{"formula": "zincblende GaAs", "sg": "F-43m", "case": "interstitial lithium atom (Li_i), charge +1", "xc": "r2SCAN meta-GGA", "remark": "such values missed their lab check, which had only other elements; one k-point can split like atoms by about 0.3 eV", "Ga 2p ΔBE (initial state, defective minus perfect crystal, 6-atom average at 2.9 Å from the defect center) [eV]": 0.35}